Computed values

Q: What does r2SCAN+rVV10 with HSE06 band edges give for the tetragonal Bi$_{2}$OS$_{2}$(001)/rhombohedral Ba$_{3}$Nb$_{2}$O$_{8}$(01-12) heterointerface?
A: The E$_{v}$(Bi$_{2}$OS$_{2}$) - E$_{v}$(Ba$_{3}$Nb$_{2}$O$_{8}$) is 2.35 eV and the E$_{c}$(Bi$_{2}$OS$_{2}$) - E$_{c}$(Ba$_{3}$Nb$_{2}$O$_{8}$) is -3.18 eV.

Task: estimate the r2SCAN+rVV10 with HSE06 band edges result for Fm-3m PbSe(100) on Pn-3m SiC2N4(100).
Answer: E$_{v}$(PbSe) - E$_{v}$(SiC$_{2}$N$_{4}$) 3.28 eV and E$_{c}$(PbSe) - E$_{c}$(SiC$_{2}$N$_{4}$) -2.13 eV